Calculated properties

interstitial N at the coincidence interface of B20 CoSi(001) with Ru(0001), A = 0.96 nm² per solute, coincidence lattice of 5:15 surface meshes, azimuthal rotation 11.6°, Ru strained by 2.5% and -1.4% by PBEsol (remark: the same calculation in r2SCAN missed its lab check; an idealized interface, with no sites tried inside the Ru; the interface was relaxed in a higher electronic state; the conductor would break within itself first) => Rice-Wang change in the work of separation per solute atom (negative if embrittling) (solute on the Ru fracture surface) -1.88 eV